Calculated properties

At the HSE06 level, monoclinic Cs2RbUBr8 in P2/m shows a calculated band gap of 1.21 eV.